At the LC-ωPBE-D3(BJ)/SMD//B3LYP-D4 level, breaking of the silicon-oxygen (Si-O) bond of Si(C$_{6}$H$_{5}$)(OH)$_{2}$-OSiH$_{3}$, a cluster model of a low-k film or a silane monolayer, by HF plus H$_{3}$O⁺ in water (3 extra explicit H2O, [preassociated etchant] = 1 M, associative alternative to the lowest-energy path found) (remark: this method missed its lab check) shows an activation free energy at 25 °C (largest rise from the reactants or any earlier minimum) of 63.8 kJ/mol.
At the r2SCAN with HSE06 band edges level, a Re-for-In substitution in InAl$_{3}$P$_{4}$ (P$\bar{4}$3m) (alloy with an ordered atomic arrangement) shows a highest stable defect charge state of 2 e and a lower limit of the stable charge states of -1 e.
At the PBEsol level, adsorbed atomic N on the (111) surface of Ir (Fm$\bar{3}$m) (hcp-hollow adsorption of N at a close-packed step (type B, triangular microfacet), binding to 1 Ir in the edge row and 2 in the terrace, N–N spacing 8.1 Å along the step, unreconstructed vicinal (332) with 12.5 Å terraces) (remark: not checked against measurements; on a coarse k-mesh; may be a saddle) shows a relative energy ΔE with respect to the preferred site at the step of 0.57 eV.
According to PBE0-D3(BJ)//ωB97X-D3(BJ), gaseous WCl5(py)⁻ (triplet, anion of: pentachloro(pyridine)tungsten) (remark: the singlet is spin-contaminated, so the true gap is probably about twice this) has a relative electronic energy of the singlet (triplet = 0) of 0.32 eV.
According to RPBE, an O vacancy near the interface of GeO2 on Ge(001) (1.9 Å into the amorphous GeO2 from interface 1, total charge 0, reaction: Ge-Ge + HF → Ge-F + H-Ge) (remark: one path at one site in one model; an end point may not be fully relaxed; the products have a lower arrangement; not checked against measurements) has a final-state energy relative to the isolated neutral site and gas-phase HF of 0.87 eV.
According to HSE06-D3(BJ) on r2SCAN+rVV10 geometries, a bilayer of HfSSe (Se-Hf-S from the bottom) on SnS2 in AbC AcB stacking (sites lettered from the bottom, anions in capitals, strained to a common lattice) (remark: not checked against measurements) has a change in electrostatic potential from the bottom vacuum to the top vacuum of 96.0 mV.
According to PBEsol ΔSCF on r2SCAN+rVV10 geometries, a surface Zr atom (bonded to 6 O, and to N of the adsorbate; 1.3 Å below the adsorbate-free surface's top heavy atom) beside intact adsorbed NMe3 on clean m-ZrO$_{2}$($\bar{1}$11) (θ = 0.75 nm⁻²) (remark: its lab check passed, but had no case like this; less sure for a transition metal in a compound) has a Zr 3d5/2 binding energy shift relative to the substrate peak of -0.03 eV.
According to HSE06, the Sc–C complex (Sc$_\text{Al}$–C$_\text{N}$) in AlN (charge 0, spin 1/2, about C3v symmetry, nucleus: N with 4 Al at 1.88 to 1.90 Å, 2.93 Å from the atom with the most spin, mean of 3 alike) has an integrated p spin density inside the atomic PAW sphere of 0.031 electrons.
At the transition-state theory with Eckart tunneling on ωB97M-V//ωB97X-D3(BJ) level, the insertion reaction SiH$_{2}$Cl$_{2}$ + GeH$_{2}$ → GeH$_{3}$SiHCl$_{2}$ in the gas phase (remark: this method missed its lab check on rates; a lower saddle may exist; overstated, as the saddle lies below the reactants; may be far slower at low pressure) shows a log10 rate constant (cm3 molecule-1 s-1, 100 °C, high-P limit) of -12.8, a log10 rate constant (cm3 molecule-1 s-1, 200 °C, high-P limit) of -12.9, a log10 rate constant (cm3 molecule-1 s-1, 300 °C, high-P limit) of -13.0 and a log10 rate constant (cm3 molecule-1 s-1, 400 °C, high-P limit) of -13.0.
According to LAK on r2SCAN geometries, ZnO:Ta (P6₃mc) with [Ta] = 5.9×10²⁰ cm⁻³ (1.39% of Zn sites) (periodic doping, neutral charge state, lattice vectors held at pristine r2SCAN values, 3m symmetry at the dopant, SOC off) (remark: not checked against measurements; another form is close in energy, and other methods may prefer it) has a band velocity at E$_{F}$ normalised to the undoped value after correction for band folding by the dopant array of 0.89, a fraction of spectral weight remaining in the unfolded band at the Fermi surface (FS) of 76 %, a Ta contribution to the band at the Fermi level of 0.9 % and a site-projected band weight at the Fermi surface (replaced atom, before doping) of 0.7 %.
According to r2SCAN-D4/SMD//B3LYP-D4 with no outer waters, the aqueous conversion of [Co(C6H12NO4)(H2O)2]⁺ (distorted octahedral, quartet, ligand bound by 2 alcohol OH, 1 amine N and 1 carboxyl O, protonated at coordinated alcohol O ×2) to [Co(C6H12NO4)(H2O)]⁺ (trigonal bipyramidal, quartet, ligand bound by 2 alcohol OH, 1 amine N and 1 carboxyl O, protonated at coordinated alcohol O ×2) (balanced by liquid water; ligand, in any protonation state: bicinate) (remark: not checked against measurements) has a change in standard Gibbs free energy at 25 °C of 8.5 kJ/mol.
At the r2SCAN with a full core hole level, the mean spectrum of 8 random O atoms in a-Ga-Zn-O (cation ratio Ga:Zn = 1:5) (quenched, defect-free, sample ID 7, 1 eV broadening applied, energy calibrant: measured ZnO peak) (remark: such values missed their lab check; a learned potential made the glass) shows an onset energy of the oxygen K-edge NEXAFS spectrum at the 0.25 Mb level of 532.03 eV, a centre of gravity of the oxygen K-edge X-ray absorption spectrum over 528–548 eV of 538.70 eV, a X-ray absorption peak energy E$_{p}$ (O K edge, 1st of 2 peaks) of 534.6 eV and an absorption peak position E$_{peak}$ at the O K edge (peak 2 of 2) of 536.8 eV.
At the r2SCAN level, an O atom (bonded to 3 Ga at 1.86 to 1.91 Å) in a-Ga-Zn-O (cation ratio Ga:Zn = 2:1) (quenched structure 7, no defects) (remark: such values missed their lab check; a learned potential made the glass) shows a ¹⁷O quadrupole coupling constant (C_Q) of 5.04 MHz and an asymmetry parameter of the nuclear quadrupole interaction of 0.20.
According to optB86b-vdW on r2SCAN geometries, vacancy-mediated migration of Cr in NbB$_{2}$ (P6/mmm) (occupying the Nb lattice site, associated with a missing Nb atom) (remark: the same calculation in r2SCAN missed its lab check) has an extrinsic diffusion activation energy (fixed vacancy concentration) of 5.17 eV.
At the r2SCAN level, Si dangling bond back-bonded to two Si and one O near the HfO$_{2}$/Si(001) interface (0.4 Å into the Si from interface 1, the upper (001) face of Si against HfO2, total charge -1, reaction: Si-H → H in one of that atom's back bonds) (remark: one path at one site in one model; a carrier stays in the bands, so the reacting atoms have another charge; the same calculation in HSE06 missed its lab check) shows an E$_{a}$,fwd of 1.85 eV, a back-reaction barrier, E$_{b}$,rev of 0.05 eV and a ΔE$_{rxn}$ of 1.80 eV.
According to a mean-field microkinetic model on optB88-vdW//rev-vdW-DF2 (worse than guessing on published processes), thermal ALD of Ru on Ru(0001) from Ru(C6H6)(tmm), then NH3, then H2 (doses: 10 Pa for 2 s then 100 Pa for 10 s then 100 Pa for 10 s, with 5 s purges, tmm: trimethylenemethane) (remark: this model missed its lab check; the model has no sink for the precursor's carbon, so any that stays limits growth; no growth of Ru, with solid C favoured; that may be false, as this functional puts deposition too far uphill; a gap in growth may be false, as a full layer can jam in the model) has a net areal density of Ru atoms added per cycle at 200 °C of 0.017 atoms/nm².
According to r2SCAN+rVV10, O-doped layered hexagonal Al$_{0.75}$Sc$_{0.25}$N, held flat, with O on 6.25% of anion sites and 2.08% of cation sites vacant for compensation (+2% biaxial strain relative to the wurtzite phase's (0001) plane, one Al$_{35}$Sc$_{12}$N$_{45}$O$_{3}$ SQS cell) (remark: not checked against measurements) has a unit-cell parameter a of 3.286 angstrom and a unit-cell edge c of 4.370 angstrom.
At the LAK on r2SCAN geometries level, an In atom (neighbours O at 2.08, 2.11, 2.15, 2.17 and 2.20 Å; nearest metal Zn at 3.12 Å; 2.37 Å from the defect) at an O vacancy with one H 3.1 Å away (charge 0; as H on metal; the missing O was bonded to 1 In, 1 Ga and 2 Zn; the metals nearest to the vacant site are Zn at 1.9 Å, In at 2.2 Å, In at 2.4 Å, Ga at 2.7 Å and Ga at 3.4 Å) in a-In–Ga–Zn–O with cation ratio In:Ga:Zn = 4:2:3 (remark: a learned potential made the glass; it may ionize in a larger cell; this form is never the stable one in HSE06) shows a l = 0 component of the spin population in the atom's PAW augmentation sphere of 0.005 electrons, a p component of the local spin magnetization in the PAW sphere of 0.000 electrons and a net spin of d character in the atom's projector augmented-wave sphere of 0.001 electrons.
At the PBEsol level, layered hexagonal (held flat) Al0.67Sc0.33N with Y on 16.7% of the cation sites (clamped to the wurtzite phase's (0001) plane at -1% biaxial strain, one quasi-random Al24Sc16Y8N48 cell) (remark: the same calculation in HSE06 missed its lab check) shows a computed E$_{g}$ (counting any defect levels) of 0.92 eV.
According to r2SCAN+rVV10, the band of the Si-H stretch of SiH bonded to three Si (one mode per cell) beside the reacting site before the step SiH2Cl2(g) → SiH2Cl* + Cl* (at two neighbouring top atoms (bare Si and bare Si)) on otherwise H-covered Si(111) (1.2 nm² cell) has a d$_{avg}$ of the bonds involved in the stretching mode of 1.495 angstrom and a Cartesian force constant of the bonded pair projected onto the bond axis of 15.9 eV/Å².
At the PBE0-D3(BJ)/SMD//B3LYP-D4 level, the attack of HF(aq) that breaks the Si–N bond of SiF$_{3}$-N(SiH$_{3}$)$_{2}$ (a cluster representing silicon nitride) (with 4 extra explicit water molecules and 1 M etchant, via an associative route) (remark: this method missed its lab check; the change with temperature is unreliable; rough, as its top isn't a saddle; ωB97M-V's Si-N barriers are far below those from measured etch rates) shows a log10 of the per-bond transition state theory rate in s⁻¹ at 80 °C in 1 M etchant of 5.9.
According to PBEsol, a Ti vacancy in a stack of amorphous HfO2 between TiN(001) electrodes (electrode site coordinated to 6 N, 4.2 Å in from interface 1, density per area 8.6×10¹³ cm⁻²) (remark: one site in one model; not checked against measurements) has a formation energy at the electrode's Fermi level against hcp Ti of 3.95 eV.
According to r2SCAN+rVV10 on rescaled rev-vdW-DF2 geometries, H in place of one Al atom 4.2 Å below the Al/Ru-terminated RuAl(110) surface (H sits at the side of the vacancy, whose formation is included) (remark: the same calculation in rev-vdW-DF2 missed its lab check on pure metals; the slab may have a lower magnetic state) has an E$_{subst}$(H_Al) relative to ½ H$_{2}$(g) and Al(s) of 4.17 eV.
According to ωB97M-V/SMD//B3LYP-D4, the joint HF–HCl attack on the Si-O bond of Si(OH)F$_{2}$-OH in water (with 3 extra water molecules treated explicitly, 1 mol L⁻¹ preassembled etchant, via an associative pathway) (remark: this method missed its lab check) has a ΔE‡_elec(gas) contribution to ΔG‡ (25 °C) of -47.5 kJ/mol, a continuum solvation component of the Gibbs free energy barrier at 25 °C of 24.2 kJ/mol, a zero-point energy contribution to the Gibbs free energy of activation at 25 °C of 12.3 kJ/mol, a thermal enthalpy component of the free energy barrier at 25 °C of -0.8 kJ/mol and a -TΔS term in the Gibbs free energy barrier at 25 °C of 51.5 kJ/mol.